Calculated properties

Crystal & System & Functional & Remark & Result \\
\hline
CH$_3$OH(ads) → CH$_3$(ads) + OH(ads) on EtCp-precovered Ru(10$\bar{1}$5) (1.8 (EtCp) per nm²) & 1.69 nm² of surface per periodic cell & harmonic transition-state theory on RPBE//rev-vdW-DF2 & only an estimate, as no saddle converged & log10(k$_1$/s⁻¹), forward step, T = 200 °C 6.8; log10(k$_1$/s⁻¹), forward step, T = 300 °C 7.8; log10(k$_1$/s⁻¹), forward step, T = 400 °C 8.6; log10 of the reverse rate coefficient in s⁻¹ per surface site at 300 °C, for unit coverages of the reacting species -3.5 \\
reaction Ir(EtCp)(cod)* → Ir(cyclo[C(CHCH3)CHCHCHCH])(cod)* + H* on Ir(211) precovered with 7.7 NH per nm² & 1.82 nm² cell, cod: 1,5-cyclooctadiene & harmonic transition-state theory on RPBE//rev-vdW-DF2 & an adsorbed state may be short-lived; may be too fast, as any rise to the separated fragments isn't counted; the reactant is unbound in this method, so this means little & log10(k$_1$/s⁻¹), forward step, T = 200 °C -2.3; log10(k$_1$/s⁻¹), forward step, T = 300 °C 0.4; log10(k$_1$/s⁻¹), forward step, T = 400 °C 2.3 \\
the reaction SiN(CH3)2* → N(CH3)2* + Si* on Mo/Si-terminated tetragonal MoSi2(110) & - & harmonic transition-state theory on optB88-vdW//rev-vdW-DF2 & the same calculation in rev-vdW-DF2 missed its lab check on barriers & log10(k$_1$/s⁻¹), forward step, T = 200 °C 7.4; log10(k$_1$/s⁻¹), forward step, T = 300 °C 8.4; log10(k$_1$/s⁻¹), forward step, T = 400 °C 9.1; log10 of the reverse rate coefficient in s⁻¹ per surface site at 300 °C, for unit coverages of the reacting species 6.7 \\
reaction Sc(MeCp)3* + H* → Sc(MeCp)2* + MeCpH* on Al/Sc-terminated Al3Sc(111) precovered with 6.9 H per nm² & 2.03 nm² cell, MeCpH: 1-methylcyclopentadiene & harmonic transition-state theory on optB88-vdW//rev-vdW-DF2 & the same calculation in rev-vdW-DF2 missed its lab check on clean surfaces' barriers; the surface itself rearranges; the layer rearranges into a higher form than its reference, and a lower one may exist; the search may have missed a lower arrangement of the layer; the path may rise further; the barrier may be too low, as DFT didn't follow the whole path; only an estimate, as no saddle converged; may be too fast, as any rise to the separated fragments isn't counted & log₁₀(k$_1$/s⁻¹), forward step, per site with θ = 1 for each adsorbed reactant, T = 200 °C -2.4; log₁₀(k$_1$/s⁻¹), forward step, per site with θ = 1 for each adsorbed reactant, T = 300 °C 0.5; log₁₀(k$_1$/s⁻¹), forward step, per site with θ = 1 for each adsorbed reactant, T = 400 °C 2.5 \\
Rh–acac bond scission in Rh(acac)(CO)$_2$* yielding Rh(CO)$_2$* + acac* on Rh(211) precovered by 11.2 H per nm² & 1.78 nm² cell, acac: acetylacetonate & harmonic transition-state theory on RPBE//rev-vdW-DF2 & may be too fast, as any rise to the separated fragments isn't counted & log10(k$_1$/s⁻¹), forward step, T = 200 °C 8.6; log10(k$_1$/s⁻¹), forward step, T = 300 °C 9.3; log10(k$_1$/s⁻¹), forward step, T = 400 °C 9.8; log10(s$_r$) at 300 °C, with s$_r$ the reactive sticking coefficient without blocking by the layer -6.3 \\
*CH$_3$C(CH)OH → *CH$_3$C(CH)O + *H on NiAl(100) (Al-terminated) & - & harmonic transition-state theory on r2SCAN+rVV10//rev-vdW-DF2 & the same calculation in rev-vdW-DF2 missed its lab check on barriers & log10(k$_1$/s⁻¹), forward step, T = 200 °C 10.9; log10(k$_1$/s⁻¹), forward step, T = 300 °C 11.2; log10(k$_1$/s⁻¹), forward step, T = 400 °C 11.4; log10 of the reverse rate coefficient in s⁻¹ per surface site at 300 °C, for unit coverages of the reacting species -4.5 \\
Si$_2$Cl$_6$* → 2 SiCl$_3$* on Si-terminated NbSi$_2$(10$\bar{1}$2) with 5.2 nm⁻² of preadsorbed I & 1.53 nm² of surface per periodic cell & harmonic transition-state theory on r2SCAN+rVV10//rev-vdW-DF2 & the same calculation in rev-vdW-DF2 missed its lab check on clean surfaces' barriers; only an estimate, as no saddle converged; may be too fast, as any rise to the separated fragments isn't counted & log10(k$_1$/s⁻¹), forward step, T = 200 °C -6.4; log10(k$_1$/s⁻¹), forward step, T = 300 °C -3.2; log10(k$_1$/s⁻¹), forward step, T = 400 °C -0.9; log10(s$_r$) at 300 °C, with s$_r$ the reactive sticking coefficient without blocking by the layer -15.2 \\
reaction Al(CH3CH(CH2)CH3)(hfac)* → Al(CH3CH(CH2)CH3)* + hfac* on Al/Cu-terminated η2-CuAl(001) (axes b < c < a) & hfac: hexafluoroacetylacetonate & harmonic transition-state theory on optB88-vdW//rev-vdW-DF2 & the same calculation in rev-vdW-DF2 missed its lab check on barriers; a lower path, on which other bonds change too, may exist; further bonds break past the saddle & log10(k$_1$/s⁻¹), forward step, T = 200 °C -5.2; log10(k$_1$/s⁻¹), forward step, T = 300 °C -1.8; log10(k$_1$/s⁻¹), forward step, T = 400 °C 0.6; log10 of the reverse rate coefficient in s⁻¹ per surface site at 300 °C, for unit coverages of the reacting species 7.8 \\
reaction MoCp2* + H* → Mo(Cp)* + CpH* on Mo(321) & - & harmonic transition-state theory on r2SCAN+rVV10//rev-vdW-DF2 & the same calculation in rev-vdW-DF2 missed its lab check on barriers; an adsorbate's ring lies on the surface, and has nearly left its metal; the saddle is only one stage's, and another may be higher; the barrier may be far too high, as the path may not begin at the reactant's lowest pose; DFT didn't follow the whole path; the saddle is mainly another motion than the bond's breaking & log₁₀(k$_1$/s⁻¹), forward step, per site with θ = 1 for each adsorbed reactant, T = 200 °C -4.6; log₁₀(k$_1$/s⁻¹), forward step, per site with θ = 1 for each adsorbed reactant, T = 300 °C -1.6; log₁₀(k$_1$/s⁻¹), forward step, per site with θ = 1 for each adsorbed reactant, T = 400 °C 0.6 \\
reaction Al(CH$_3$)$_3$I* → Al(CH$_3$)$_2$I* + CH$_3$* on Al/Cu-terminated θ-CuAl$_2$(101) & - & harmonic transition-state theory on optB88-vdW//rev-vdW-DF2 & the same calculation in rev-vdW-DF2 missed its lab check on barriers & log10(k$_1$/s⁻¹), forward step, T = 200 °C 5.8; log10(k$_1$/s⁻¹), forward step, T = 300 °C 7.0; log10(k$_1$/s⁻¹), forward step, T = 400 °C 7.9 \\
Co(N,N'-dimethylacetamidinato)* → Co* + N,N'-dimethylacetamidinate* on the CoSi$_2$ (110) surface with an Co/Si termination & Me-amd: N,N'-dimethylacetamidinate & harmonic transition-state theory on RPBE//rev-vdW-DF2 & - & log10(k$_1$/s⁻¹), forward step, T = 200 °C 6.6; log10(k$_1$/s⁻¹), forward step, T = 300 °C 7.7; log10(k$_1$/s⁻¹), forward step, T = 400 °C 8.4; log10 of the reverse rate coefficient in s⁻¹ per surface site at 300 °C, for unit coverages of the reacting species 2.9 \\
the reaction Hf(HN(CH3)2)(NH2)(Cp)* → Hf(NH2)(Cp)* + HN(CH3)2* on Hf/N-terminated HfN(100) & - & harmonic transition-state theory on r2SCAN+rVV10//rev-vdW-DF2 & the same calculation in rev-vdW-DF2 missed its lab check on barriers & log10(k$_1$/s⁻¹), forward step, T = 200 °C 12.4; log10(k$_1$/s⁻¹), forward step, T = 300 °C 12.6; log10(k$_1$/s⁻¹), forward step, T = 400 °C 12.7; log10 of the reverse rate coefficient in s⁻¹ per surface site at 300 °C, for unit coverages of the reacting species 4.6 \\
the reaction Si2Cl6* → SiCl2SiCl3* + Cl* on Ni/Si-terminated NiSi(111) precovered with 1.7 CH2CHCH2 per nm² & 1.16 nm² cell & harmonic transition-state theory on r2SCAN+rVV10//rev-vdW-DF2 & the same calculation in rev-vdW-DF2 missed its lab check on clean surfaces' barriers; may be too fast, as any rise to the separated fragments isn't counted & log10(k$_1$/s⁻¹), forward step, T = 200 °C 5.1; log10(k$_1$/s⁻¹), forward step, T = 300 °C 6.4; log10(k$_1$/s⁻¹), forward step, T = 400 °C 7.3; log10(s$_r$) at 300 °C, with s$_r$ the reactive sticking coefficient without blocking by the layer -5.3 \\
SiBr$_3$I* dissociation to SiBr$_2$I* + Br* over Si-terminated HfSi(210) (lattice constants b < c < a) & - & harmonic transition-state theory on RPBE//rev-vdW-DF2 & an adsorbate has partly split; a pose with a barely broken bond is lower; a lower path, on which other bonds change too, may exist; the barrier may be too low, as DFT didn't follow the whole path; it probably has a faster way to split & log10(k$_1$/s⁻¹), forward step, T = 200 °C 8.8; log10(k$_1$/s⁻¹), forward step, T = 300 °C 9.3; log10(k$_1$/s⁻¹), forward step, T = 400 °C 9.6 \\
H loss from cyclo[CH$_2$CH$_2$CH$_2$CHCH]* to the surface, giving cyclo[CH$_2$CH$_2$CHCHCH]* + H*, on Si/Ti-terminated Ti$_5$Si$_3$(0001) & - & harmonic transition-state theory on RPBE//rev-vdW-DF2 & the program warned about an electronic state & log10(k$_1$/s⁻¹), forward step, T = 200 °C 4.4; log10(k$_1$/s⁻¹), forward step, T = 300 °C 5.9; log10(k$_1$/s⁻¹), forward step, T = 400 °C 7.0; log10 of the reverse rate coefficient in s⁻¹ per surface site at 300 °C, for unit coverages of the reacting species 1.0; log10 of the reaction probability per gas-surface collision at 300 °C -6.1 \\
reaction Ru(CH3NC(CH3)NCH2)(Me-amd)(CO)2* → Ru(Me-amd)(CO)2* + CH3NC(CH3)NCH2* on Al/Ru-terminated RuAl(110) & Me-amd: N,N'-dimethylacetamidinate & harmonic transition-state theory on r2SCAN+rVV10//rev-vdW-DF2 & the same calculation in rev-vdW-DF2 missed its lab check on barriers; the barrier may be far too high, as the path may not begin at the reactant's lowest pose; the slab's lower magnetic state isn't used & log10(k$_1$/s⁻¹), forward step, T = 200 °C 1.5; log10(k$_1$/s⁻¹), forward step, T = 300 °C 3.5; log10(k$_1$/s⁻¹), forward step, T = 400 °C 5.0; log10 of the reverse rate coefficient in s⁻¹ per surface site at 300 °C, for unit coverages of the reacting species -0.9 \\